DFT results

formula, symmetry, experiment, method, remark, bulk modulus B0 [GPa]
ordered Sn0.5Si0.25Ge0.25O2, Immm, -, LDA, -, 244
Pb8Se3STe4, I4/mmm, -, PET-MAD-S 1.6 (machine-learned potential), -, 39
ordered Cd0.5Zn0.5Te0.75Se0.25, R3m, -, Stillinger-Weber (force field), -, 51
MoRuGe2, P21, -, PET-OMat-S (machine-learned potential), -, 174
CuPt, P4/mmm, -, EAM (force field), -, 194
FeAg3, Pm-3m, -, EAM (force field), not the ground state, 132
ordered In0.5Ga0.5S0.25Se0.75, Cm, -, PET-OMat-S+D3(BJ) (machine-learned potential), -, 29
Pb2SnS2Se, P3m1, -, MACE-MPA-0 (machine-learned potential), -, 44
CSi5, C2/m, -, PBE, -, 109
MoSeTe, R3m, -, PBE+D3(BJ), -, 55
CoCu, P-6m2, -, PBEsol, -, 193
ScAlO3, R3c, "ScAlO3 (GdFeO3-type perovskite, Pnma): bulk modulus 218 GPa (isothermal, from high-pressure compression)", MACE-MPA-0+D3(BJ) (machine-learned potential), -, 183
Ca2Pb3Sn2Sb, P-4m2, -, PET-OMat-S (machine-learned potential), -, 38
ordered MgI0.75Br1.25, Cm, -, PBE+D3(BJ), -, 18
Hf2Nb2C2PN, I4/mmm, -, PBEsol, -, 244
Sn2Hf3GeSi2O16, Pmm2, -, MACE-MPA-0 (machine-learned potential), -, 205
FeNiAs4, R-3m, -, PET-OMat-S (machine-learned potential), -, 127
TiSiO4, Cmmm, -, MACE-MPA-0 (machine-learned potential), -, 248
ordered TiTa0.5Nb0.5O4, Immm, -, MACE-MPA-0 (machine-learned potential), -, 196
A15 Mo3Al, Pm-3n, -, PBEsol, -, 241
InGaAl5PAs6, Cm, -, GFN1-xTB (tight binding), -, 64
KMnS2, C2/c, -, SevenNet-0 (machine-learned potential), -, 9
LaRu3B2, P6/mmm, -, PBEsol, -, 229
SrPbF4, R-3m, -, SevenNet-0 (machine-learned potential), -, 62